- IGZO (InGaZnO$_{4}$) (P2/m, monoclinic), tungsten-for-indium substitution, with its cations ordered, in its lowest form at each charge: HSE06 (remark: a doubtful state; not checked against measurements) change in defect formation energy at -1.5% volumetric strain under hydrostatic deformation, charge state +3, Fermi level at the VBM 170 meV, change in defect formation energy at +1.5% volumetric strain under hydrostatic deformation, charge state +3, Fermi level at the VBM -186 meV, strain-induced shift in formation energy under -2% in-plane biaxial strain on (001), q = +3, E$_{F}$ = E$_{VBM}$ -624 meV, strain-induced shift in formation energy under +2% in-plane biaxial strain on (001), q = +3, E$_{F}$ = E$_{VBM}$ 446 meV, formation energy change ΔE$_{form}$ at the VBM for defect charge +3 (uniaxial stress ∥ [100], -1% strain) -22 meV, formation energy change ΔE$_{form}$ at the VBM for defect charge +3 (uniaxial stress ∥ [100], +1% strain) 8 meV
- NH$_{3}$ on amorphous SiO$_{2}$ with 4.1 Si-CH$_{3}$ groups/nm², coverage 0.69 per nm², intact: CCSD(T)-corrected RPA+rSE//r²SCAN+rVV10 (remark: not checked against measurements; one small patch, and a learned potential made the glass) adsorption energy E$_{ads}$ (negative = exothermic) -0.33 eV